First-principles data

Task: estimate the r²SCAN result for cleavage through a sheet of Bi on Si sites in the (100) plane of Si [Fd-3m] (1.69 Bi per nm² or 1 per 4 primitive cells of the plane, neutral cell, cut between atomic planes 1.36 Å apart).
Answer: normal traction Tn at rigid opening δ = 0.25 Å 19.1 GPa, normal traction Tn at rigid opening δ = 0.45 Å 28.2 GPa, normal traction Tn at rigid opening δ = 0.54 Å 29.2 GPa, normal traction Tn at rigid opening δ = 0.65 Å 28.1 GPa, normal traction Tn at rigid opening δ = 0.9 Å 23.4 GPa and normal traction Tn at rigid opening δ = 1.4 Å 13.4 GPa

Q: What does binary-encounter-Bethe (BEB) theory on Hartree-Fock orbitals with an ωB97M-V threshold give for gaseous Si(OMe)2(OEt) (name: ethoxodimethoxosilicon) (remark: not checked against measurements)?
A: The Maxwellian electron-impact ionization rate coefficient at Te = 2 eV is 4.5e-16 m³/s, the Maxwellian electron-impact ionization rate coefficient at Te = 3 eV is 3e-15 m³/s, the Maxwellian electron-impact ionization rate coefficient at Te = 5 eV is 1.9e-14 m³/s and the Maxwellian electron-impact ionization rate coefficient at Te = 10 eV is 1.1e-13 m³/s.

Task: estimate the ωB97M-V//r2SCAN+rVV10 result for the reaction O-H* + HfCp(OMe)3 → O-Hf(C5H5)(OMe)2* + MeOH (HfCp(OMe)3 = (cyclopentadienyl)trimethoxohafnium) at a full inhibitor layer of bis(dimethylamino)dimethylsilane (bound by SiMe2(NMe2)2 + H* → SiC4H12N* + C2H7N; 1.7 per nm²) on OH-terminated amorphous HfO2 (6.7 OH nm⁻²) (surface cell area 1.19 nm²) (remark: not checked against measurements; includes a rearrangement of the surface; one patch of a glass that a learned potential made; the top may be a constrained point on the way into the layer).
Answer: ETS relative to the separated reactants -0.22 eV and ΔE‡ shift of the TS level by the inhibitor (inhibited − uninhibited, best site on each) 1.83 eV

Task: estimate the ωB97M-V/SMD//B3LYP-D4 result for the second intermediate in the aqueous cleavage of the Si-O bond of Si(OSiH3)2(OH)-OSiH3 (a cluster model of SiO2) by HF with H3PO4 (3 further explicit waters, etchant at 1 mol/L, its parts already together, associative path; at this point: adduct).
Answer: bond order (Wiberg) of the Si–O linkage to the departing fragment 0.35, IAO charge on the central Si atom 1.93 e, IAO charge on the leaving O -0.84 e and Wiberg index of the Si–F bond just formed 0.54

Task: estimate the ωB97M-V//r2SCAN+rVV10 result for the reaction O-[C2H6ClSi]* + MoO2Cl2 → O-MoOCl2(O[C2H6ClSi])* at a full inhibitor layer of dichlorodimethylsilane (bound by SiMe2Cl2 + H* → SiC2H6Cl* + HCl; 3.6 per nm²), less one molecule per cell, on OH-terminated amorphous Al2O3 (7.2 OH nm⁻²) (surface cell area 1.11 nm²) (remark: not checked against measurements; one patch of a glass that a learned potential made; the slab has a lower form).
Answer: ETS relative to the separated reactants 0.21 eV, Ea from the adsorbed state 0.90 eV and reaction energy with the products still adsorbed, referenced to the separated reactants -1.12 eV

Task: estimate the harmonic transition-state theory on optB88-vdW//rev-vdW-DF2 result for the elementary step CHNH* + * → CNH* + H* on Co(0001) (remark: the same calculation in rev-vdW-DF2 missed its lab check on barriers).
Answer: decadic logarithm of the forward rate coefficient in s⁻¹ at 200 °C 6.3, decadic logarithm of the forward rate coefficient in s⁻¹ at 300 °C 7.6, decadic logarithm of the forward rate coefficient in s⁻¹ at 400 °C 8.5 and log10 of the reverse reaction rate per site in s⁻¹ at unit coverages and 300 °C 5.8

Task: estimate the rev-vdW-DF2 result for the reaction Al(CH3)* → Al* + CH3* on Al-terminated Al3Ti(110) (remark: this method puts whole depositions too far uphill).
Answer: energy change of the surface reaction, each species adsorbed on its own 0.54 eV

Q: What does HSE06 on r2SCAN+rVV10 geometries give for a free-standing (112) slab of tetragonal (P42/nmc) Hf0.5Zr0.5O2 with 8 cation layers (bare slab biaxially strained by -1.5%, Hf and Zr on alternating cation planes, indices based on a 3.6 × 3.6 × 5.2 Å unit cell) (remark: not checked against measurements; the k-mesh can miss a band edge)?
A: The E_vac − E_VBM at the surface with the higher E_vac is 6.68 eV, the lower of the two faces' vacuum levels minus the valence band edge energy is 6.63 eV, the EEA on the high-vacuum-level side of the film is 2.15 eV, the electron affinity Eea of the termination with the lower vacuum energy is 2.10 eV and the computed energy gap (counting any surface states) is 4.53 eV.